Simulation summary

1. vaterite-type gadolinium orthoborate [C2/c, No. 15]: r2SCAN crystallographic density D_x 6.34 g/cm3, signed distance to the hull of all other phases (positive above) -75 meV/atom, crystal binding energy relative to isolated atoms 7.03 eV per atom
2. tetragonal Pb3TiO5 [P4/nmm, No. 129]: r²SCAN+rVV10 crystallographic density D_x 8.40 g/cm3, signed distance to the hull of all other phases (positive above) 117 meV/atom, crystal binding energy relative to isolated atoms 5.06 eV per atom
3. Mn2Ni5Ge [Pbam]: r2SCAN crystallographic density D_x 8.50 g/cm3, signed distance to the hull of all other phases (positive above) -1 meV/atom, crystal binding energy relative to isolated atoms 4.47 eV per atom, DOS(E_F) 0.37 per eV per atom
4. orthorhombic In3VO7 [Cmcm, No. 63]: r2SCAN crystallographic density D_x 6.40 g/cm3, signed distance to the hull of all other phases (positive above) 66 meV/atom, crystal binding energy relative to isolated atoms 4.91 eV per atom
5. monoclinic Cr3Se4 [C2/m, No. 12]: r2SCAN crystallographic density D_x 5.59 g/cm3, signed distance to the hull of all other phases (positive above) -18 meV/atom, crystal binding energy relative to isolated atoms 3.77 eV per atom, DOS(E_F) 0.27 per eV per atom; vs experiment: density 5.818 g/cm³ (monoclinic, NiAs-related, X-ray density, X-ray diffraction)
6. Zn2InPN4 [Pmn21]: r²SCAN+rVV10 crystallographic density D_x 6.05 g/cm3, signed distance to the hull of all other phases (positive above) -25 meV/atom, crystal binding energy relative to isolated atoms 4.11 eV per atom
7. tetragonal BaLa2PdO5 [P4/mbm, No. 127]: r2SCAN crystallographic density D_x 7.09 g/cm3, signed distance to the hull of all other phases (positive above) -27 meV/atom, crystal binding energy relative to isolated atoms 6.03 eV per atom
8. C14 HfFe2 [P63/mmc]: r2SCAN crystallographic density D_x 11.06 g/cm3, signed distance to the hull of all other phases (positive above) 12 meV/atom, crystal binding energy relative to isolated atoms 5.47 eV per atom, DOS(E_F) 0.52 per eV per atom
9. tetragonal CaLa2Sb2 [I4/mmm, No. 139]: r²SCAN+rVV10 crystallographic density D_x 5.62 g/cm3, signed distance to the hull of all other phases (positive above) 36 meV/atom, crystal binding energy relative to isolated atoms 4.49 eV per atom, DOS(E_F) 0.43 per eV per atom
10. trigonal HfO2 (hafnium(IV) oxide) [P-3m1, No. 164]: r2SCAN crystallographic density D_x 8.00 g/cm3, signed distance to the hull of all other phases (positive above) 293 meV/atom, crystal binding energy relative to isolated atoms 7.52 eV per atom; vs experiment: HfO2 (monoclinic, P21/c): cohesive energy 7.81 eV per atom (atomization enthalpy at 298 K, thermochemical cycle); HfO2 (phase not stated): density 10.01 g/cm³
11. thallium indium sulfide-III: r²SCAN+rVV10 crystallographic density D_x 6.71 g/cm3, signed distance to the hull of all other phases (positive above) -30 meV/atom, crystal binding energy relative to isolated atoms 3.50 eV per atom
12. triclinic Na3B7O12 [P-1, No. 2]: r2SCAN crystallographic density D_x 2.40 g/cm3, signed distance to the hull of all other phases (positive above) -6 meV/atom, crystal binding energy relative to isolated atoms 6.21 eV per atom; vs experiment: (Na2O)0.30(B2O3)0.70 (alloy, amorphous): density 2.34 g/cm³ (annealed glass, batch composition, Archimedes in kerosene)
13. Hf3Mn2Ga6 [Pmmn]: r2SCAN crystallographic density D_x 9.73 g/cm3, signed distance to the hull of all other phases (positive above) -12 meV/atom, crystal binding energy relative to isolated atoms 4.33 eV per atom, DOS(E_F) 0.49 per eV per atom
14. hexagonal Sc6FeSb2 [P-62m, No. 189]: r2SCAN crystallographic density D_x 4.73 g/cm3, signed distance to the hull of all other phases (positive above) 19 meV/atom, crystal binding energy relative to isolated atoms 4.37 eV per atom, DOS(E_F) 0.65 per eV per atom
15. monoclinic SrNb2O6 (strontium metaniobate) [P21/c, No. 14]: r2SCAN crystallographic density D_x 5.14 g/cm3, signed distance to the hull of all other phases (positive above) -32 meV/atom, crystal binding energy relative to isolated atoms 6.65 eV per atom; vs experiment: density 5.11 g/cm³ (monoclinic, 298 K)
16. tetragonal Ti3Cu2 [P4/nmm, No. 129]: r2SCAN crystallographic density D_x 6.08 g/cm3, signed distance to the hull of all other phases (positive above) 13 meV/atom, crystal binding energy relative to isolated atoms 4.48 eV per atom, DOS(E_F) 0.54 per eV per atom
17. triclinic NiCoV4O12 [P1, No. 1]: r²SCAN+U crystallographic density D_x 4.32 g/cm3, signed distance to the hull of all other phases (positive above) 2 meV/atom
18. orthorhombic Li2VF4 [Imma, No. 74]: r²SCAN+U crystallographic density D_x 3.16 g/cm3, signed distance to the hull of all other phases (positive above) 28 meV/atom
19. L12 trinickel silicide: r²SCAN+rVV10 crystallographic density D_x 8.22 g/cm3, signed distance to the hull of all other phases (positive above) -24 meV/atom, crystal binding energy relative to isolated atoms 5.34 eV per atom, DOS(E_F) 0.51 per eV per atom; vs experiment: density 7.9 g/cm³ (cubic)
20. triclinic AgBiP2S6 [P-1, No. 2]: r²SCAN+rVV10 crystallographic density D_x 4.33 g/cm3, signed distance to the hull of all other phases (positive above) -11 meV/atom, crystal binding energy relative to isolated atoms 3.48 eV per atom
21. tetragonal Ni2AlGe3 [P-4m2, No. 115]: PBEsol crystallographic density D_x 6.77 g/cm3, signed distance to the hull of all other phases (positive above) -2 meV/atom, DOS(E_F) 0.31 per eV per atom
22. orthorhombic Pt8Au [Immm, No. 71]: r²SCAN+rVV10 crystallographic density D_x 21.17 g/cm3, signed distance to the hull of all other phases (positive above) 30 meV/atom, crystal binding energy relative to isolated atoms 5.84 eV per atom, DOS(E_F) 1.50 per eV per atom
23. orthorhombic AlPSe2S2 [P222, No. 16]: r²SCAN+rVV10 crystallographic density D_x 2.86 g/cm3, signed distance to the hull of all other phases (positive above) 35 meV/atom, crystal binding energy relative to isolated atoms 3.69 eV per atom
24. monoclinic divanadium trioxide: r²SCAN+U crystallographic density D_x 4.91 g/cm3, signed distance to the hull of all other phases (positive above) -47 meV/atom; vs experiment: V2O3 (R-3c): density 4.87 g/cm³ (293 K)
25. monoclinic NaMn3(CO3)4 [C2, No. 5]: r²SCAN+U crystallographic density D_x 3.32 g/cm3, signed distance to the hull of all other phases (positive above) 18 meV/atom, DOS(E_F) 0.22 per eV per atom
26. tetragonal Ti2Tc3 [I4/mmm, No. 139]: r2SCAN crystallographic density D_x 8.78 g/cm3, signed distance to the hull of all other phases (positive above) -23 meV/atom, crystal binding energy relative to isolated atoms 6.13 eV per atom, DOS(E_F) 0.41 per eV per atom
27. MgB2O4 [C2/c]: r2SCAN crystallographic density D_x 3.34 g/cm3, signed distance to the hull of all other phases (positive above) 41 meV/atom, crystal binding energy relative to isolated atoms 6.33 eV per atom
28. orthorhombic BaCdO2 [Pnma, No. 62]: r2SCAN crystallographic density D_x 6.91 g/cm3, signed distance to the hull of all other phases (positive above) -22 meV/atom, crystal binding energy relative to isolated atoms 4.25 eV per atom
29. KSc5Se8 [C2/m]: r²SCAN+rVV10 crystallographic density D_x 4.22 g/cm3, signed distance to the hull of all other phases (positive above) 5 meV/atom, crystal binding energy relative to isolated atoms 5.06 eV per atom
30. NaTa3O8 [Ibam]: r2SCAN crystallographic density D_x 8.70 g/cm3, signed distance to the hull of all other phases (positive above) 8 meV/atom, crystal binding energy relative to isolated atoms 6.99 eV per atom
31. MgCd [Pm-3m]: r²SCAN+rVV10 crystallographic density D_x 5.52 g/cm3, signed distance to the hull of all other phases (positive above) 19 meV/atom, crystal binding energy relative to isolated atoms 1.65 eV per atom, DOS(E_F) 0.31 per eV per atom
32. monoclinic AgCuSnTe3 [Cc, No. 9]: r²SCAN+rVV10 crystallographic density D_x 6.11 g/cm3, signed distance to the hull of all other phases (positive above) 34 meV/atom, crystal binding energy relative to isolated atoms 3.18 eV per atom